{"compound": "otherwise H-covered Si(001)-2×1", "system": "band of the Ge-Si stretch of SiH3 bonded to Ge (one mode per cell) at the reacting site after the step Si2H6(g) → SiH3* + SiH3* (at neighbouring atoms of two dimers in one row (bare Si and bare Ge)), 2.4 nm² cell", "method": "rev-vdW-DF2", "remark": "not checked against measurements; the product may have lower forms; less sure, as it couples to atoms that were held", "IR intensity per cell with the field normal to the surface [km/mol]": 0.0}
{"compound": "reaction Ru(MeCp)2* → Ru(MeCp)* + (MeCp)* on Ru(0001) precovered with 1.3 (MeCp) per nm²", "system": "slab cell with a surface area of 1.59 nm²", "method": "r²SCAN+rVV10//rev-vdW-DF2", "remark": "the same calculation in rev-vdW-DF2 missed its lab check on clean surfaces' barriers; DFT didn't follow the whole path", "forward activation barrier from the adsorbed reactant [eV]": 1.55, "transition-state energy referenced to the vapour-phase reactant [eV]": 0.25}
{"compound": "the reaction Ir(C2H4)2(Cp)* → Ir(C2H4)(Cp)* + C2H4* on Ir(111) precovered with 5.6 CO per nm²", "system": "1.61 nm² cell", "method": "harmonic transition-state theory on optB88-vdW//rev-vdW-DF2", "remark": "the same calculation in rev-vdW-DF2 missed its lab check on clean surfaces' barriers; DFT didn't follow the whole path; may be too fast, as any rise to the separated fragments isn't counted", "log10(kf/s⁻¹) at 200 °C": -3.0, "log10(kf/s⁻¹) at 300 °C": -0.4, "log10(kf/s⁻¹) at 400 °C": 1.4, "log10(reaction probability per collision from the gas) at 300 °C, site blocking by the layer ignored": -9.1}
{"compound": "La-Mo co-doped m-HfO2 (P21/c), 12.5 cat% La and 6.25 cat% Mo", "system": "σ = 0, single SQS configuration, Hf26La4Mo2O64", "method": "HSE", "remark": "not checked against measurements; the monoclinic phase is strongly distorted", "calculated E_gap (counting any defect levels) [eV]": 3.5}
{"compound": "rock-salt AlN co-doped with 16.7 at.% Be and 16.7 at.% Sn (cation basis)", "system": "σ = 0, single SQS configuration, Al32Be8Sn8N48", "method": "HSE06 on r²SCAN+rVV10 geometries", "remark": "this method missed its lab check", "calculated E_gap (counting any defect levels) [eV]": 4.2}
{"compound": "(111)-oriented rock-salt MgO/ZnO superlattice", "system": "stress-free R-3m phase, 1/1 cation-plane repeat, pseudocubic a ≤ b ≤ c, monodomain, clamped (constant strain) at 0 K", "method": "r²SCAN+rVV10 with PBEsol's Born charges and ε∞", "remark": "not checked against measurements; r2SCAN+rVV10 misses the rise in permittivity seen in real (Be,Mg)O films", "Tr(ε_static)/3": 14.6, "ε⊥(ω = 0) normal to the layers": 13.2, "εs along a": 14.6, "static permittivity εb": 14.6, "zero-frequency relative permittivity for E ∥ c": 14.6}
{"compound": "gas-phase protolysis Cu(P(CH3)3)Cp + N2H4 → Cu(P(CH3)3)(NH2NH) + CpH", "method": "transition-state theory with Eckart tunneling on PW6B95-D3(BJ)//ωB97X-D3(BJ)", "remark": "the same calculation in ωB97M-V missed its lab check on rates", "log10 k at 100 °C (high-pressure limit, k in cm³ molecule⁻¹ s⁻¹)": -28.7, "log10 k at 200 °C (high-pressure limit, k in cm³ molecule⁻¹ s⁻¹)": -25.8, "log10 k at 300 °C (high-pressure limit, k in cm³ molecule⁻¹ s⁻¹)": -23.8, "log10 k at 400 °C (high-pressure limit, k in cm³ molecule⁻¹ s⁻¹)": -22.4}
{"compound": "hafnium carbide", "space_group": "Fm-3m", "system": "vacancy-mediated migration of nickel, occupying the C lattice site, associated with a missing C atom", "method": "RPBE on r²SCAN geometries", "remark": "not checked against measurements", "vacancy–solute binding energy, positive for attraction [eV]": 0.16}
{"compound": "amorphous indium gallium zinc oxide with an atomic ratio of In:Ga:Zn = 1:1:2", "system": "Ga atom (bonded to 4 O; 3.67 Å from the defect) at interstitial H (charge -1; as H on metal; nearest metals Zn at 1.8 Å, Zn at 1.8 Å, Zn at 2.5 Å, Zn at 2.7 Å and In at 3.0 Å)", "method": "LAK on r²SCAN geometries", "remark": "such values missed their lab check; a learned potential made the glass; usually not the lowest form at this charge", "⁷¹Ga QCC (C_Q) [MHz]": 16.1}
{"compound": "zircon (ZrSiO4)", "system": "(H_{i} + V_{O}) complex, charge -2, spin 1/2, about C1 symmetry, nucleus: Si with 4 O at 1.59 to 1.64 Å, 3.23 Å from the atom with the most spin", "method": "HSE", "integrated spin magnetization in the atom's Voronoi volume [electrons]": 0.004, "PAW-sphere s spin population of the atom [electrons]": 0.001, "local p-channel spin population (PAW-sphere projection) [electrons]": 0.002, "atomic d spin population ρd (PAW sphere) [electrons]": 0.001}
{"compound": "rhombohedral LaAlO3", "space_group": "R-3c", "system": "Si migration by the interstitial mechanism, path: the lowest for long-range travel, charge 0", "method": "r²SCAN", "remark": "depends on the cell's size; not checked against measurements", "migration barrier Em [eV]": 1.54}
{"compound": "wurtzite gallium nitride", "space_group": "P6_3mc", "system": "(P_{N} + Be_{Ga}) complex, charge -1, atom: Be with 3 N at 1.78 to 1.79 Å and 1 P at 2.08 Å, part of the defect", "method": "r²SCAN ΔSCF", "remark": "such values missed their lab check, which had only other elements", "Be 1s BE shift referenced to the beryllium-on-gallium defect with charge -1 [eV]": -0.56}
{"compound": "surface reaction COOH* → CO* + OH* on θ-phase CuAl2(101) (Al/Cu termination)", "method": "optB88-vdW//rev-vdW-DF2", "remark": "the same calculation in rev-vdW-DF2 missed its lab check; the saddle is mainly another motion than the bond's breaking", "forward activation barrier from the adsorbed reactant [eV]": 0.64}
{"compound": "diffusion of the O vacancy along the (100) twin boundary in monoclinic HfO2", "system": "charge 0", "method": "r²SCAN", "remark": "this method missed its lab check", "activation energy for migration along [010] [eV]": 2.61}
{"compound": "H/Ge(111) at a coverage of one H on every top-layer Ge atom", "system": "etch step (*Ge)Ge(OH)3 + HF(g) → *GeH + GeF(OH)3(g) (HF breaking the last Ge-Ge back bond; once the site has reacted with 2 H2O), A_cell = 1.25 nm²", "method": "transition-state theory on RPBE//r²SCAN+rVV10", "remark": "r2SCAN+rVV10 missed its lab check on barriers", "log10(r/s⁻¹) for barrier crossing per vacant site from the gas at 1 Torr and 25 °C": -25.4, "log10(r/s⁻¹) for barrier crossing per vacant site from the gas at 1 Torr and 250 °C": -13.5, "log10(r/s⁻¹) for barrier crossing per vacant site from the gas at 1 Torr and 600 °C": -7.0, "log10 of the rate constant in s⁻¹ for passage from the adsorbed state through the TS at 25 °C": -19.4, "log10 of the rate constant in s⁻¹ for passage from the adsorbed state through the TS at 250 °C": -5.8}
{"compound": "amorphous-phase Ga2O3", "system": "Ga atom (bonded to 4 O; 3.96 Å from the defect) at an O vacancy (charge +2; the missing O was bonded to 3 Ga; nearest metals Ga at 1.7 Å, Ga at 2.0 Å, Ga at 2.8 Å, Ga at 3.3 Å and Ga at 3.3 Å)", "method": "r²SCAN", "remark": "not checked against measurements; a learned potential made the glass; includes a lasting rearrangement of the glass; without the cell's charged background, about 0.2 eV higher per unit of positive charge; with the core hole its sign may differ", "Ga 1s binding energy shift in the initial-state approximation, relative to the Ga mean in the pristine film [eV]": -0.01, "initial-state contribution to the Ga 1s binding energy shift, referenced to the same atom with no defect present [eV]": -0.08}
{"compound": "Ni at the coincidence interface between Mo(110) and bilayer graphene", "system": "1 solute per 1.12 nm², 16:22 surface-cell coincidence, twist 6.2°, graphene strain -0.1% and -2.6%", "method": "r²SCAN+rVV10", "remark": "not checked against measurements; an idealized interface, with no sites tried inside the graphene", "free-surface segregation energy from a substitutional site in bulk Mo (negative if bound) (solute on the graphene fracture surface) [eV]": 2.77}
{"compound": "amorphous indium gallium zinc oxide with an atomic ratio of In:Ga:Zn = 1:4:1", "system": "O atom (bonded to 3 Ga; 2.69 Å from the defect) at an O vacancy holding one H (charge +1; as H on metal; the missing O was bonded to 1 In, 2 Ga and 1 Zn; nearest metals Ga at 1.8 Å, Zn at 2.1 Å, Ga at 2.3 Å, In at 2.4 Å and Ga at 3.5 Å)", "method": "r²SCAN", "remark": "not checked against measurements; a learned potential made the glass; without the cell's charged background, about 0.2 eV higher per unit of positive charge; with the core hole its sign may differ", "O 1s binding energy shift in the initial-state approximation, relative to the O mean in the pristine film [eV]": -0.22, "initial-state contribution to the O 1s binding energy shift, referenced to the same atom with no defect present [eV]": 0.18}
{"compound": "single tungsten adatom on Ta(110) whose surface layer is a quarter Ni", "method": "GGA-PBEsol", "remark": "the adatom is metastable, as it's lower once it enters or rearranges the surface; the added element's arrangement is assumed", "shortest adatom–Ni bond length at the global-minimum site [Å]": 2.34, "zad − z_top(clean) at the lowest-energy site [Å]": 1.23, "q_Bader at the most stable adsorption site [e]": -0.44, "abs(μ_spin) on the adatom (Hirshfeld, lowest site) [μ_B]": 0.00}
{"compound": "reaction MoCp2* → Mo(cyclo[CCHCHCHCH])(Cp)* + H* on Mo/Si-terminated tetragonal MoSi2(110)", "method": "harmonic transition-state theory on r²SCAN+rVV10//rev-vdW-DF2", "remark": "the same calculation in rev-vdW-DF2 missed its lab check on barriers; an adsorbate's ring lies on the surface, and has nearly left its metal", "300 °C reverse rate constant per site at unit coverages, log10(k/s⁻¹)": 7.6}
{"compound": "polar orthorhombic (Pca21) Hf0.5Zr0.5O2 with Sr on 6.25% of the cation sites and W on 6.25% of the cation sites", "system": "σ = 0, single SQS configuration, Hf14Zr14Sr2W2O64", "method": "DFT-LDA", "remark": "not checked against measurements", "Hill bulk modulus, BH [GPa]": 214, "isotropic aggregate shear modulus, (GV + GR)/2 [GPa]": 102}
{"compound": "the gas-phase protolysis Pt(CH3)CpCl2 + HCl → PtCpCl3 + CH4", "method": "ωB97X-D3(BJ)", "entropy of activation at 298 K and 1 bar (singlet pathway, from separated reactants) [J/(mol K)]": -127.2, "zero-point energy of the singlet transition state relative to the separated reactants [kJ/mol]": 7.2}
{"compound": "amorphous indium gallium oxide with an atomic In:Ga ratio of 1:5", "system": "O atom (neighbours Ga at 1.79 Å (which has 4 O), Ga at 1.93 Å (5 O), In at 2.17 Å (6 O)), lower-energy rearrangement of defect-free quenched sample 3, with a broadening of 1 eV, photon energies calibrated to the peak measured for ZnO", "method": "r²SCAN with half a core hole", "remark": "such values missed their lab check; a learned potential made the glass", "O K-edge onset energy (σ = 0.25 Mb) [eV]": 532.51, "O K-edge XAS centroid (528–548 eV) [eV]": 539.19, "oxygen K-edge absorption peak energy (1st of 3 peaks) [eV]": 534.4, "O K-edge absorption peak energy (2nd of 3 peaks) [eV]": 538.1, "O K-edge XAS peak energy E_peak (3rd of 3) [eV]": 541.6}
{"compound": "an intermediate of the gas-phase ligand exchange Hf(N(CH3)2)4 + AlI3 → Hf(N(CH3)2)3I + Al(N(CH3)2)I2", "system": "singlet, with both the old and the new bonds, off the path", "method": "ωB97X-D3(BJ)", "Hf-N bond length (bond that breaks during the reaction) [Å]": 2.27, "Mayer bond index of the Hf-N bond that the reaction cleaves": 0.52, "Al-I bond length (bond that breaks during the reaction) [Å]": 2.53, "Mayer bond index of the Al-I bond that the reaction cleaves": 0.86, "distance between the Hf and I atoms that become bonded in the reaction [Å]": 3.09, "Mayer bond order (MBO) of the Hf–I bond created during the reaction": 0.46}